N12 gives the V_Cu^{0} defect (site 1 of 3) in La4Cu3Bi8 (space group P-4m2) (30-atom cell, from the pure elements) (remark: doubtful: it includes the strain energy of another functional's geometry) a formation energy of 0.44 eV. vdW-DF3-opt2 predicts that MoN (molybdenum mononitride) (space group P3m1) has a density of states within about 0.4 eV of the Fermi level of 0.568 states/eV per atom. BLYP predicts that the V_S^{0} defect (site 6 of 6) in Cd4Hg3S6Se (space group R3m) (42-atom cell, from the pure elements) (remark: doubtful: it includes the strain energy of another functional's geometry) has a formation energy of 0.83 eV. GGA-PBEsol gives the (010) surface of VMo2 (space group P21/m) (10.9 Å film) a density of states within about 0.2 eV of the Fermi level of 0.872 states/eV per atom. HSE predicts that the (010) surface plane of CaZr5N6 (space group C2/m) (14.6 Å film) has a calculated band gap of 0.00 eV. evGW0@r2SCAN gives the V_S^{0} defect (site 1 of 2) in Ge8S3Se5 (space group P1) (32-atom cell) a calculated widest gap near the Fermi level of 0.976 eV and a calculated gap between filled and empty levels of 0.976 eV. vdW-DF2 predicts that the In_Cr defect in NbCrN (space group P4/nmm) (1 in 8) (remark: doubtful: it includes the strain energy of another functional's geometry) has a substitution energy of 3.01 eV. MS-PBEl gives O substituting for N (site 3 of 8) in InGa4Al3N8 (space group Pm) (1 in 16) (remark: doubtful: it includes the strain energy of another functional's geometry) a substitution energy of -0.94 eV. GGA-PBEsol predicts that Pd3S (space group Cmcm) has a density of states within about 0.4 eV of the Fermi level of 0.544 states/eV per atom. r2SCAN+D3(BJ) gives a sheet of Pt3PdSe8 (space group R-3m) (2 layers) a mean distance to the nearest neighbour of 2.505 Å, a height between the outermost atoms of 8.392 Å and a mean spacing of the layers of 5.738 Å. HSE gives the Pt_Ir^{0} defect (site 3 of 3) in Mo2Ir5Pt (space group Amm2) (32-atom cell) a density of states within about 0.4 eV of the Fermi level of 0.567 states/eV per atom. LDA gives the Sn_Ge defect (site 2 of 3) in Ge3Zr2TiO9 (space group P3) (1 in 9) (remark: doubtful: it includes the strain energy of another functional's geometry) a substitution energy of -0.47 eV.